DFT results

Within rev-vdW-DF2, the SiHF<sub>2</sub>/Mo(110) adsorption system is found to have a Bader net charge Q<sub>ads</sub> of -0.56 e, an adsorption-induced work function change at a coverage of one adsorbate per 1.12 nm² of 0.34 eV and a highest harmonic wavenumber of the adsorbate of 1442 cm^-1. SiI<sub>2</sub>N(C(CH<sub>3</sub>)(NCH(CH<sub>3</sub>)<sub>2</sub>))(CH(CH<sub>3</sub>)<sub>2</sub>) on Si-terminated NiSi<sub>2</sub>(111) was studied in rev-vdW-DF2, where its Bader net charge Q<sub>ads</sub> equals -0.44 e, its adsorption-induced work function change at a coverage of one adsorbate per 1.54 nm² equals -0.97 eV and its highest harmonic wavenumber of the adsorbate equals 3122 cm^-1. tBuNH2 adsorbed on fluorinated monoclinic HfO2(-111), with 18.3 F per nm² (molecular adsorption, coverage 0.76 nm⁻²) was studied in r2SCAN+rVV10 (remark: the surface is metastable, as it has a lower form; a bond of the surface opens), where its sum of the net atomic Bader charges over the adsorbate equals 0.18 e and its ΔE<sub>vac</sub> on adsorption equals -1.10 eV. Within r2SCAN+rVV10, trisilylamine adsorbed on Si(100)-(2×1), with one H on each dimer atom (molecular adsorption, coverage 0.85 nm⁻²) is found to have a sum of the net atomic Bader charges over the adsorbate of -0.01 e and a ΔE<sub>vac</sub> on adsorption of -0.01 eV. MoO<sub>2</sub>(NH<sub>3</sub>)Br<sub>2</sub> on β-Mo<sub>2</sub>N(001) with both Mo and N atoms in the terminating layer was studied in rev-vdW-DF2, where its Bader net charge Q<sub>ads</sub> equals -1.36 e, its adsorption-induced work function change at a coverage of one adsorbate per 1.08 nm² equals -0.61 eV and its highest harmonic wavenumber of the adsorbate equals 3482 cm^-1. Within r2SCAN+rVV10, N2H4 adsorbed on bare anatase TiO2(101) (coverage 0.86 per nm², intact) is found to have a sum of the net atomic Bader charges over the adsorbate of 0.14 e and a ΔE<sub>vac</sub> on adsorption of -0.39 eV. Within rev-vdW-DF2, CHNH adsorbed on Si-terminated C49-TiSi2(021) (axes a < c < b) is found to have a Bader net charge Q<sub>ads</sub> of -0.82 e, an adsorption-induced work function change at a coverage of one adsorbate per 1.36 nm² of -0.46 eV and a highest harmonic wavenumber of the adsorbate of 3336 cm^-1. the CH<sub>3</sub>C(CH)NC(CH<sub>3</sub>)(O)NC(CH<sub>2</sub>)CH<sub>2</sub>/Cu(111) adsorption system was studied in rev-vdW-DF2, where its Bader net charge Q<sub>ads</sub> equals -1.73 e, its adsorption-induced work function change at a coverage of one adsorbate per 1.41 nm² equals -0.73 eV and its highest harmonic wavenumber of the adsorbate equals 3098 cm^-1. Within rev-vdW-DF2, Ru(cyclo[CCHCHCHCH])Cp adsorbed on Ru(10-15) is found to have a Bader net charge Q<sub>ads</sub> of -0.62 e, an adsorption-induced work function change at a coverage of one adsorbate per 1.69 nm² of -0.62 eV and a highest harmonic wavenumber of the adsorbate of 3120 cm^-1. B2 adspecies on the Si termination of CoSi<sub>2</sub>(111) was studied in rev-vdW-DF2, where its Bader net charge Q<sub>ads</sub> equals -1.66 e, its adsorption-induced work function change at a coverage of one adsorbate per 1.12 nm² equals -0.24 eV and its highest harmonic wavenumber of the adsorbate equals 1104 cm^-1. Within r2SCAN+rVV10, OH on hydroxylated α-quartz SiO<sub>2</sub>(0001) with 9.7 geminal (Q2) silanols per nm² (molecular adsorption, coverage 0.70 nm⁻²) is found to have a sum of the net atomic Bader charges over the adsorbate of 0.01 e, a ΔE<sub>vac</sub> on adsorption of 0.07 eV and a modulus of the adsorbate's Hirshfeld-projected spin magnetic moment of 0.99 Bohr magnetons. AlH<sub>2</sub>(N(CH<sub>3</sub>)<sub>3</sub>) on Al<sub>3</sub>Ti(110) terminated by aluminum was studied in rev-vdW-DF2, where its Bader net charge Q<sub>ads</sub> equals -0.62 e, its adsorption-induced work function change at a coverage of one adsorbate per 1.4 nm² equals -1.21 eV and its highest harmonic wavenumber of the adsorbate equals 3051 cm^-1. EtNH2 adsorbed on bare RuAl(110) (molecular adsorption, coverage 1.00 nm⁻²) was studied in r2SCAN+rVV10, where its sum of the net atomic Bader charges over the adsorbate equals 0.11 e and its ΔΦ equals -1.12 eV. 3-hexyne adsorbed on hydroxylated monoclinic ZrO2(-111), with 4.5 bridging OH per nm² (molecular adsorption, coverage 0.75 nm⁻²) was studied in r2SCAN+rVV10, where its sum of the net atomic Bader charges over the adsorbate equals 0.01 e and its ΔE<sub>vac</sub> on adsorption equals -0.22 eV. Ge(100)-(2×1) with one Cl on each dimer atom and adsorbed HCl (molecular adsorption, coverage 0.78 nm⁻²) was studied in r2SCAN+rVV10, where its sum of the net atomic Bader charges over the adsorbate equals 0.00 e and its ΔE<sub>vac</sub> on adsorption equals 0.24 eV. Within r2SCAN+rVV10, BF<sub>3</sub> on fluorinated wurtzite ZnO(10-10) with 11.9 F/nm² (molecular adsorption, coverage 0.75 nm⁻²) (remark: the surface is metastable, as it has a lower form) is found to have a sum of the net atomic Bader charges over the adsorbate of -0.04 e and a ΔE<sub>vac</sub> on adsorption of 0.28 eV. CNH adsorbed on Co(0001) was studied in rev-vdW-DF2, where its Bader net charge Q<sub>ads</sub> equals -0.44 e, its adsorption-induced work function change at a coverage of one adsorbate per 0.85 nm² equals -0.26 eV and its highest harmonic wavenumber of the adsorbate equals 3401 cm^-1. Within rev-vdW-DF2, the Ta(NH<sub>2</sub>)I<sub>4</sub> adsorbate on an ε-TaN(10-11) slab with N termination (remark: some starts fell apart, so it may be short-lived) is found to have a Bader net charge Q<sub>ads</sub> of -0.74 e, an adsorption-induced work function change at a coverage of one adsorbate per 1.12 nm² of 0.57 eV and a highest harmonic wavenumber of the adsorbate of 3376 cm^-1. Within r2SCAN+rVV10, BF3 adsorbed on hydroxylated rutile SnO2(110), with 4.7 terminal OH and 4.7 bridging OH per nm² (coverage 0.78 per nm², intact) (remark: a bond of the surface opens) is found to have a sum of the net atomic Bader charges over the adsorbate of -0.07 e and a ΔE<sub>vac</sub> on adsorption of 0.46 eV. Within rev-vdW-DF2, TiNBr<sub>2</sub> adsorbed on TiN(100) exposing both N and Ti atoms is found to have a Bader net charge Q<sub>ads</sub> of -0.75 e, an adsorption-induced work function change at a coverage of one adsorbate per 1.07 nm² of 1.08 eV and a highest harmonic wavenumber of the adsorbate of 842 cm^-1. Within rev-vdW-DF2, atomic Si adsorbed on Si-terminated TaSi2(10-12) is found to have a Bader net charge Q<sub>ads</sub> of 0.05 e, an adsorption-induced work function change at a coverage of one adsorbate per 1.53 nm² of 0.07 eV and a highest harmonic wavenumber of the adsorbate of 295 cm^-1. Within rev-vdW-DF2, AlH3(N(CH3)3) adsorbed on Ir(111) precovered with 11.6 F per nm² (A = 1.03 nm²) (remark: it may split as it lands) is found to have a Bader net charge Q<sub>ads</sub> of 1.83 e, a Δφ on adsorption of -2.76 eV and a highest harmonic wavenumber of the adsorbate of 3042 cm^-1. Within rev-vdW-DF2, BF2 adsorbed on Rh(111) is found to have a Bader net charge Q<sub>ads</sub> of 0.03 e, an adsorption-induced work function change at a coverage of one adsorbate per 1.01 nm² of 0.35 eV and a highest harmonic wavenumber of the adsorbate of 1232 cm^-1. Within r2SCAN+rVV10, HF on NH<sub>2</sub>/H-terminated GaN(10-10), one NH<sub>2</sub> per top Ga and one H per top N (molecular adsorption, coverage 1.01 nm⁻²) (remark: at best metastable, as a reacted form is lower in r2SCAN+rVV10) is found to have a sum of the net atomic Bader charges over the adsorbate of -0.13 e and a ΔE<sub>vac</sub> on adsorption of 0.53 eV. Within r2SCAN+rVV10, SiCl<sub>2</sub> adsorbed on hydroxylated α-Al<sub>2</sub>O<sub>3</sub>(0001) with 15.3 × 10¹⁴ bridging OH per cm² (molecular adsorption, coverage 0.73 nm⁻²) is found to have a sum of the net atomic Bader charges over the adsorbate of 0.07 e and a ΔE<sub>vac</sub> on adsorption of 1.15 eV. Within rev-vdW-DF2, CN adsorbed on the (010) surface of ScSi with mixed Sc/Si termination (lattice parameters c < a < b) (remark: the program warned about an electronic state) is found to have a Bader net charge Q<sub>ads</sub> of -0.88 e, an adsorption-induced work function change at a coverage of one adsorbate per 1.16 nm² of 0.57 eV and a highest harmonic wavenumber of the adsorbate of 1993 cm^-1. Within rev-vdW-DF2, CH2CC(C)CHCHC adsorbed on Ni/Si-terminated NiSi(111) is found to have a Bader net charge Q<sub>ads</sub> of -3.54 e, an adsorption-induced work function change at a coverage of one adsorbate per 1.16 nm² of -0.56 eV and a highest harmonic wavenumber of the adsorbate of 3107 cm^-1. Within rev-vdW-DF2, CCHCHCHC adsorbed on RhAl(110) exposing both Al and Rh atoms is found to have a Bader net charge Q<sub>ads</sub> of -1.20 e, an adsorption-induced work function change at a coverage of one adsorbate per 1.01 nm² of -0.62 eV and a highest harmonic wavenumber of the adsorbate of 3071 cm^-1. Within r2SCAN+rVV10, HCl on unpassivated hexagonal La<sub>2</sub>O<sub>3</sub>(0001) (molecular adsorption, coverage 0.83 nm⁻²) (remark: at best metastable, as a reacted form is lower in r2SCAN+rVV10) is found to have a sum of the net atomic Bader charges over the adsorbate of 0.00 e and a ΔE<sub>vac</sub> on adsorption of -0.25 eV. Within r2SCAN+rVV10, a single fluorine atom adsorbed on the clean α-MoO<sub>3</sub>(010) surface (coverage of 0.77 nm⁻²) is found to have a sum of the net atomic Bader charges over the adsorbate of -0.55 e, a ΔE<sub>vac</sub> on adsorption of -0.01 eV and a modulus of the adsorbate's Hirshfeld-projected spin magnetic moment of 0.20 Bohr magnetons. Within r2SCAN+rVV10, NF<sub>3</sub> on clean Ti(0001) (molecular adsorption, coverage 0.84 nm⁻²) (remark: the slab's magnetism is unchecked; the slab's magnetism is probably much exaggerated; at best metastable, as a reacted form is lower in r2SCAN+rVV10; some Bader basins are ill defined) is found to have a sum of the net atomic Bader charges over the adsorbate of -0.17 e. Mo(CO)6 adsorbed on Si0.5Ge0.5(100)-(2×1), with one H on each dimer atom (coverage 0.82 per nm², intact) was studied in r2SCAN+rVV10 (remark: one random arrangement of the alloy), where its sum of the net atomic Bader charges over the adsorbate equals -0.05 e and its ΔE<sub>vac</sub> on adsorption equals 0.00 eV.